Simulation summary

Calculations on a loss peak (mostly the O-H stretch of weakly hydrogen-bonded OH bonded to Si) in the infrared difference spectrum (after less before, reacting groups only, field normal to the surface, 20 cm-1 line width) of the step O-HfCl3* + HCOOH → O-HfCl2(O2CH)* + HCl (earlier: HfCl4 binds at O-H and loses Cl as HCl) on α-cristobalite SiO2(101) with 4.9 single silanols per nm² (1.6 nm² cell) with r2SCAN+rVV10 (remark: such values missed their lab check in r2SCAN+rVV10; the product may have lower forms) yield a harmonic frequency ω of 3777 cm-1. With PBEsol ΔSCF on r2SCAN+rVV10 geometries, we obtain for an O atom (bonded to C) of intact adsorbed CO2 on aminated (001)-oriented monoclinic HfO₂ with surface densities of 3.8 nm⁻² for bridging NH₂ and 3.8 nm⁻² for bridging OH (θ = 0.95 nm⁻²) (remark: not checked against measurements; the surface is metastable, as it has a lower form; at best metastable, as a reacted form is lower) an O 1s binding energy shift relative to O bonded to C in gas-phase CO₂ of -5.72 eV. Calculations on the recoil ejection of SiBr3 from the surface of initially clean Si(100)-p(2×2) (asymmetric dimers) with 13.5 Br/nm² added (whole SiBr₃ group kicked along the outward surface normal, 1 Si–Si bond to the surface, group's Si atom 2.04 Å below the topmost atom, 1.18 nm² cell, 0 K) with r2SCAN molecular dynamics (remark: not checked against measurements) yield an estimated residual outward kinetic energy of Si₂Br₅ after escape, for a recoil energy of 2.562 eV of 0.11 eV, an estimated residual outward kinetic energy of Si₂Br₅ after escape, for a recoil energy of 3.308 eV of 0.73 eV and an estimated residual outward kinetic energy of Si₂Br₅ after escape, for a recoil energy of 3.74 eV of 0.69 eV.